Calculated properties

crystal & space group & case & measured & theory & remark & result \\
\hline
CaTi2O4-type MgAl$_2$O$_4$ & - & silver substituting for magnesium (Ag$_{\mathrm{Mg}}$), 1/10 substitution & - & r²SCAN+D3(BJ)-ATM & - & substitution energy 7.06 eV \\
In3Ga2Al2As7 & P1 & - & - & HSE06 & - & calculated largest gap near E$_F$ 1.193 eV; calculated energy separation between the highest filled and lowest empty states 1.193 eV \\
YPdAs & Pnma & (100) surface, 10.4 Å film & - & rev-vdW-DF2 & doubtful: it includes the strain energy of another functional's geometry & surface energy σ 1.60 J m⁻² \\
orthorhombic Ca$_2$Ir$_5$B$_4$ & Fmmm, #69 & nickel substituting for iridium (Ni$_{\mathrm{Ir}}$) (site 3 of 3), 1/15 substitution & - & PBEsol & - & substitution energy 0.56 eV \\
tetragonal MgIn$_2$Se$_4$ & P$\bar{4}$2m, #111 & neutral interstitial oxygen atom (O$_{\mathrm{i}}$), 28-atom host supercell & - & M05 & - & calculated largest gap near E$_F$ 3.084 eV; calculated energy separation between the highest filled and lowest empty states 3.084 eV \\
quadruple perovskite YFe4Cu3O12 & Im-3 & neutral Fe vacancy, 40-atom cell & - & r2SCAN & - & mean outward NN displacement Δr around the defect 0.158 Å; displacement d$_{max}$ of the most displaced host atom 0.381 Å \\
tetragonal Y$_5$Sc$_4$Rh$_4$ & I4/m, #87 & - & - & vdW-DF3-opt2 & - & density of states N(E) averaged over approximately E$_F$ ± 0.4 eV 1.072 states/eV per atom \\
hexagonal YScCS(11$\bar{2}$0) slab & P6$_3$mc, #186 & film thickness 5.3 Å & - & PBEsol & - & conduction band minimum below the vacuum level 3.20 eV \\
tetragonal Nb$_3$In(110) slab & P4/mmm, #123 & film thickness 7.2 Å & - & r2SCAN & - & surface energy σ 1.93 J m⁻² \\
Nb4WSi3 & I4/mcm & (101) surface, 11.2 Å film & - & r²SCAN+SOC & doubtful: it includes the strain energy of another functional's geometry & surface energy σ 2.39 J m⁻² \\
trigonal HfPt$_3$Se$_5$Te$_3$ & P3m1, #156 & neutral selenium vacancy defect (v$_{\mathrm{Se}}$) (site 2 of 5), 36-atom host supercell & - & r2SCAN & - & density of states N(E) averaged over approximately E$_F$ ± 0.4 eV 0.312 states/eV per atom \\
Ga3Al5P8 & R3m & neutral Ga vacancy (site 1 of 3), 48-atom cell & - & optB88-vdW & - & calculated largest gap near E$_F$ 0.965 eV; calculated energy separation between the highest filled and lowest empty states 0.000 eV \\
monoclinic In$_6$Al$_2$N$_5$P$_3$ & Cm, #8 & neutral indium vacancy defect (v$_{\mathrm{In}}$) (site 6 of 6), 32-atom supercell, elemental reference states & - & LDA & doubtful: it includes the strain energy of another functional's geometry & defect formation energy 5.55 eV \\
orthorhombic BaZnOS(100) slab & Pca2$_1$, #29 & film thickness 6.2 Å & - & vdW-DF3-opt1 & - & conduction band minimum below the vacuum level 2.26 eV \\
cubic PdAl & P2$_1$3, #198 & zinc substituting for aluminum (Zn$_{\mathrm{Al}}$), 1/16 substitution & - & HSE06 & - & density of states N(E) averaged over approximately E$_F$ ± 0.4 eV 0.260 states/eV per atom \\
tetragonal Ba$_3$ZnN$_2$O(110) slab & P4/mmm, #123 & film thickness 5.7 Å & - & HISS & - & conduction band minimum below the vacuum level 1.16 eV \\
tetragonal Nb$_2$WCo$_9$ & P4/mmm, #123 & neutral tungsten-on-cobalt antisite defect (W$_{\mathrm{Co}}$) (site 1 of 4), 48-atom supercell, elemental reference states & - & MACE-MPA-0 (machine-learned potential) & - & defect formation energy 1.18 eV \\
double perovskite Ca$_2$AlNbO$_6$(010) slab & - & film thickness 8.1 Å & - & HISS & - & conduction band minimum below the vacuum level 2.44 eV \\
tetragonal TaMnRh$_6$ & P4/mmm, #123 & hafnium substituting for tantalum (Hf$_{\mathrm{Ta}}$), 1/4 substitution & - & r2SCAN & - & a 5.439 Å; c 3.841 Å; mean dopant–neighbour distance over the 12 closest atoms 2.753 Å; per-atom volume change ΔV/V$_0$ 0.513 % \\
Pd8Al2Sb & C2/m & - & - & PET-MAD-S 1.6 (machine-learned potential) & - & lowest zone-center optical phonon frequency (negative if imaginary) 56.53 1/cm \\
α-As$_2$Te$_3$ & C2/m, #12 & lead substituting for tellurium (Pb$_{\mathrm{Te}}$) (site 3 of 3), 1/18 substitution & undoped As2Te3 (monoclinic, C2/m): band gap = 1.0 eV (0 K) & HSE06 & - & calculated largest gap near E$_F$ 0.658 eV; calculated energy separation between the highest filled and lowest empty states 0.658 eV \\
orthorhombic Ti$_2$N$_2$O(010) slab & Cmc2$_1$, #36 & film thickness 9.0 Å & - & r2SCAN & - & conduction band minimum below the vacuum level 2.50 eV \\
Ni3Fe2Pt & P1 & - & - & BEEF-vdW & - & calculated E$_g$ 0.00 eV \\
rhombohedral Mg$_2$SeTe & R3m, #160 & - & - & GW (G₀W₀@r²SCAN) & - & calculated largest gap near E$_F$ 3.149 eV; calculated energy separation between the highest filled and lowest empty states 3.149 eV \\